First-principles data

InGaZnO$_{4}$ (P2/m), W on the In site ($\mathrm{W_{In}}$), Ga and Zn ordered in rows, charge +1, spin 1, on the In site with 6 O at a mean 2.19 Å, about C2h symmetry, nucleus: O with 1 W at 2.02 Å, 1 Zn at 2.04 Å and 2 In at 2.19 to 2.25 Å, 2.02 Å from the atom with the most spin, mean of 4 alike | HSE (remark: sensitive to the k-mesh) | principal component of A(¹⁷O) with the smallest absolute value: 1.40 MHz | intermediate-magnitude principal value of the ¹⁷O hyperfine tensor: 2.43 MHz | principal component of A(¹⁷O) with the largest absolute value: -6.23 MHz | core contribution to the ¹⁷O Fermi contact term: 0.41 MHz
C (Fd$\bar{3}$m), defect pair of a substitutional O atom and a substitutional Mg atom ($\mathrm{O_{C}}$–$\mathrm{Mg_{C}}$), charge 0, spin 1, about Cs symmetry, nucleus: O with 2 C at 1.42 Å and 1 Mg at 1.73 Å, part of the defect, 2.08 Å from the atom with the most spin | HSE (remark: the ground state is unsure) | principal component of A(¹⁷O) with the smallest absolute value: -79.6 MHz | intermediate-magnitude principal value of the ¹⁷O hyperfine tensor: -80.6 MHz | principal component of A(¹⁷O) with the largest absolute value: -102 MHz | core contribution to the ¹⁷O Fermi contact term: 4.62 MHz
A-type La$_{2}$O$_{3}$, defect pair of an O vacancy and Hf on the La site ($\mathrm{V_{O}}$–$\mathrm{Hf_{La}}$), charge -3, spin 1, on the O site with 4 La at a mean 2.39 Å, about Cs symmetry, nucleus: O with 1 Hf at 2.04 Å and 3 La at 2.43 to 2.61 Å, 2.61 Å from the atom with the most spin | HSE (remark: the ground state is unsure) | principal component of A(¹⁷O) with the smallest absolute value: 0.23 MHz | intermediate-magnitude principal value of the ¹⁷O hyperfine tensor: -2.21 MHz | principal component of A(¹⁷O) with the largest absolute value: -6.86 MHz | core contribution to the ¹⁷O Fermi contact term: 2.40 MHz
beta-Ga$_{2}$O$_{3}$ (C2/m), defect pair of Zn on the Ga site and Si on the Ga site ($\mathrm{Zn_{Ga}}$–$\mathrm{Si_{Ga}}$), charge +1, spin 1/2, on the Ga site with 4 O at a mean 1.84 Å and the Ga site with 4 O at a mean 1.84 Å, about C1 symmetry, nucleus: O with 3 Ga at 1.87 to 2.01 Å, 2.4 Å from the atom with the most spin | HSE | principal component of A(¹⁷O) with the smallest absolute value: -13.6 MHz | intermediate-magnitude principal value of the ¹⁷O hyperfine tensor: -13.7 MHz | principal component of A(¹⁷O) with the largest absolute value: -126 MHz | core contribution to the ¹⁷O Fermi contact term: 32.0 MHz
α-quartz SiO$_{2}$, Te on the O site ($\mathrm{Te_{O}}$), charge +1, spin 1/2, about C1 symmetry, nucleus: O with 2 Si at 1.62 to 1.63 Å, 3.13 Å from the atom with the most spin | HSE | principal component of A(¹⁷O) with the smallest absolute value: -2.02 MHz | intermediate-magnitude principal value of the ¹⁷O hyperfine tensor: -2.05 MHz | principal component of A(¹⁷O) with the largest absolute value: -10.9 MHz | core contribution to the ¹⁷O Fermi contact term: 2.20 MHz
rock salt MgO, Re on the Mg site ($\mathrm{Re_{Mg}}$), charge +2, spin 3/2, about Oh symmetry, nucleus: O with 1 Re at 2.04 Å and 5 Mg at 2.15 to 2.22 Å, 2.04 Å from the atom with the most spin, mean of 6 alike | HSE | principal component of A(¹⁷O) with the smallest absolute value: 4.62 MHz | intermediate-magnitude principal value of the ¹⁷O hyperfine tensor: -5.25 MHz | principal component of A(¹⁷O) with the largest absolute value: -5.25 MHz | core contribution to the ¹⁷O Fermi contact term: 3.68 MHz
monoclinic ZrO$_{2}$ (P2$_{1}$/c), defect pair of Sc on the Zr site and C on the O site ($\mathrm{Sc_{Zr}}$–$\mathrm{C_{O}}$), charge +1, spin 1, on the O site with 3 Zr at a mean 2.09 Å, about C1 symmetry, nucleus: O with 3 Zr at 2.04 to 2.13 Å, 2.74 Å from the atom with the most spin | HSE | principal component of A(¹⁷O) with the smallest absolute value: -4.75 MHz | intermediate-magnitude principal value of the ¹⁷O hyperfine tensor: -5.01 MHz | principal component of A(¹⁷O) with the largest absolute value: -14.9 MHz | core contribution to the ¹⁷O Fermi contact term: 2.58 MHz
monoclinic HfO$_{2}$ (P2$_{1}$/c), defect pair of Sn on the Hf site and Al on the Hf site ($\mathrm{Sn_{Hf}}$–$\mathrm{Al_{Hf}}$), charge 0, spin 1/2, about C1 symmetry, nucleus: O with 1 Al at 1.93 Å and 2 Hf at 2.02 to 2.04 Å, 2.63 Å from the atom with the most spin | HSE (remark: a lower, rearranged state exists) | principal component of A(¹⁷O) with the smallest absolute value: 1.53 MHz | intermediate-magnitude principal value of the ¹⁷O hyperfine tensor: 1.63 MHz | principal component of A(¹⁷O) with the largest absolute value: -13.3 MHz | core contribution to the ¹⁷O Fermi contact term: 3.87 MHz
ordered Hf$_{0.5}$Zr$_{0.5}$O$_{2}$ (Pc), defect pair of Y on the Hf site and W on the Hf site ($\mathrm{Y_{Hf}}$–$\mathrm{W_{Hf}}$), polar orthorhombic phase, Hf and Zr in alternate (001) planes, charge -1, spin 1, about C1 symmetry, nucleus: O with 1 W at 2.06 Å, 2 Zr at 2.11 to 2.22 Å and 1 Y at 2.35 Å, 2.06 Å from the atom with the most spin | HSE | principal component of A(¹⁷O) with the smallest absolute value: 0.75 MHz | intermediate-magnitude principal value of the ¹⁷O hyperfine tensor: -4.40 MHz | principal component of A(¹⁷O) with the largest absolute value: 6.37 MHz | core contribution to the ¹⁷O Fermi contact term: 1.78 MHz
bixbyite Y$_{2}$O$_{3}$, Bi on the Y site ($\mathrm{Bi_{Y}}$), charge -1, spin 1/2, on the Y site with 6 O at a mean 2.28 Å, about C3 symmetry, nucleus: O with 4 Y at 2.25 to 2.32 Å, 5.69 Å from the atom with the most spin, mean of 3 alike | HSE (remark: this charge is never the stable one) | principal component of A(¹⁷O) with the smallest absolute value: -1.00 MHz | intermediate-magnitude principal value of the ¹⁷O hyperfine tensor: -1.04 MHz | principal component of A(¹⁷O) with the largest absolute value: -1.90 MHz | core contribution to the ¹⁷O Fermi contact term: 0.15 MHz
wurtzite ZnO, defect pair of Al on the Zn site and Ag on the Zn site ($\mathrm{Al_{Zn}}$–$\mathrm{Ag_{Zn}}$), charge +1, spin 1/2, about C1 symmetry, nucleus: O with 3 Zn at 1.97 to 1.99 Å and 1 Ag at 2.12 Å, 2.12 Å from the atom with the most spin | HSE | principal component of A(¹⁷O) with the smallest absolute value: -6.11 MHz | intermediate-magnitude principal value of the ¹⁷O hyperfine tensor: -6.23 MHz | principal component of A(¹⁷O) with the largest absolute value: -139 MHz | core contribution to the ¹⁷O Fermi contact term: 38.4 MHz
tetragonal SrTiO3 (I4/mcm), Tc on Ti's site, charge 0, spin 3/2, about C1 symmetry, nucleus: O with 1 Ti at 1.90 Å, 1 Tc at 2.00 Å and 2 Sr at 2.67 to 2.72 Å, 2.0 Å from the atom with the most spin | HSE (remark: some of the distortion may be the host's own) | principal component of A(¹⁷O) with the smallest absolute value: -1.00 MHz | intermediate-magnitude principal value of the ¹⁷O hyperfine tensor: -1.13 MHz | principal component of A(¹⁷O) with the largest absolute value: 4.50 MHz | core contribution to the ¹⁷O Fermi contact term: 2.17 MHz